Computed values

| Compound | Symmetry | System | Functional | Remark | Result |
|---|---|---|---|---|---|
| monoclinic K<sub>2</sub>CuAuBr<sub>6</sub> | P2<sub>1</sub>/c, no. 14 | gap: HSE06, wavelength: 1550, thickness: 500 | an independent-particle absorption spectrum (r²SCAN+rVV10, shifted to HSE06's gap) | - | calculated absorption onset relative to the band gap 0.06 eV; RI at 1550 nm 4.58; optical birefringence at 1550 nm 3.770 |
| tetragonal K<sub>2</sub>MnCl<sub>2</sub>F<sub>4</sub> | I4/mmm, no. 139 | - | r2SCAN | - | mass density 2.45 g cm⁻³; energy relative to the most stable decomposition products 8 meV/atom; cohesion energy 3.80 eV atom⁻¹ |
| rhombohedral LiCrTc<sub>2</sub>O<sub>6</sub> | R3, no. 146 | - | r2SCAN | - | mean atomic volume 10.3 Å^3/atom |
| orthorhombic LaUS<sub>3</sub> | Pnma, no. 62 | - | r2SCAN | the magnetic order is undecided | magnetic moment per atom 0.00 μB per atom |